First-principles data

ordered Ge$_{0.5}$Si$_{2.5}$N$_4$ (space group I$\bar{4}$), neutral Si vacancy (site 1 of 2), 28-atom supercell, elemental reference states; MACE-MPA-0 (machine-learned potential); defect formation enthalpy ΔH$_f$ 9.4 eV
LaIrSi3 (space group I4mm), neutral Ir vacancy, 25-atom cell, from the pure elements; r²SCAN+SOC (remark: doubtful: it includes the strain energy of another functional's geometry); defect formation enthalpy ΔH$_f$ 4.0 eV
In$_2$GaSb$_3$ (space group P3m1), neutral Sb on the In site (site 1 of 2), biaxial ε$_∥$ = +2% in (0001) ({111} in cubic indices), 24 atoms/cell, μ$_i$ from the pure elements; PET-OMAD-S (machine-learned potential); defect formation enthalpy ΔH$_f$ 0.9 eV
neighborite (NaMgF$_3$), neutral O in an interstitial position, 40-atom supercell, elemental reference states; DFT (LDA) (remark: doubtful: it includes the strain energy of another functional's geometry); defect formation enthalpy ΔH$_f$ 2.8 eV
YBa$_2$Cu$_3$O$_7$ (space group Pmmm), neutral Cu vacancy (site 1 of 2), 26-atom supercell, elemental reference states; DFT-PBE; defect formation enthalpy ΔH$_f$ 1.6 eV
alpha-GaF$_3$, neutral Ga vacancy, fluorine-rich, 32 atoms/cell; DFT-PBE; defect formation enthalpy ΔH$_f$ 3.3 eV
Ga6P5As (space group Pmm2), neutral P vacancy (site 1 of 3), 24-atom cell, from the pure elements; DFT-PBEsol (remark: doubtful: it includes the strain energy of another functional's geometry); defect formation enthalpy ΔH$_f$ 3.3 eV
Sc$_4$Ir$_7$Si$_6$ (space group Im$\bar{3}$m), neutral Si vacancy, 34-atom supercell, elemental reference states; SevenNet-l3i5 (machine-learned potential); defect formation enthalpy ΔH$_f$ 2.6 eV
TiPtPd2Si4 (space group Pm), neutral Si-on-Pd antisite (11-fold site), 32-atom cell, from the pure elements; PET-MAD-S 1.6 (machine-learned potential); defect formation enthalpy ΔH$_f$ 1.3 eV
Sc$_2$InN$_3$ (space group P$\bar{3}$m1), neutral F in an interstitial position, 24-atom supercell, elemental reference states; PET-MAD-S 1.6 (machine-learned potential); defect formation enthalpy ΔH$_f$ 0.9 eV
ordered In$_{0.5}$Ga$_{0.5}$P (space group P3m1), neutral P on the Ga site (site 1 of 3), 36-atom supercell, elemental reference states; MACE-MPA-0+D3(BJ) (machine-learned potential); defect formation enthalpy ΔH$_f$ 2.1 eV
TiTaSi$_2$ (space group Immm), neutral Ta vacancy, biaxially strained by +1% in the (010) plane (ordered-cell indices), supercell of 32 atoms, chemical potentials of the pure elements; DFT-PBE; defect formation enthalpy ΔH$_f$ 1.8 eV
Hf3S4Se2 (space group P3m1), neutral Se-on-S antisite (site 3 of 4), 36-atom cell, from the pure elements; DFT-PBE (remark: doubtful: it includes the strain energy of another functional's geometry); defect formation enthalpy ΔH$_f$ 0.4 eV
GaAl$_5$P$_3$As$_3$ (space group P3m1), neutral P self-interstitial, 48-atom supercell, elemental reference states; SevenNet-0+D3(BJ) (machine-learned potential); defect formation enthalpy ΔH$_f$ 2.2 eV
VSi$_3$C$_4$ (space group P3m1), neutral C vacancy (site 2 of 4), 32-atom supercell, elemental reference states; DFT-r2SCAN (remark: doubtful: it includes the strain energy of another functional's geometry); defect formation enthalpy ΔH$_f$ 2.5 eV
B2 TaW, neutral W vacancy, tungsten-rich, 32 atoms/cell; DFT-PBE; defect formation enthalpy ΔH$_f$ 3.1 eV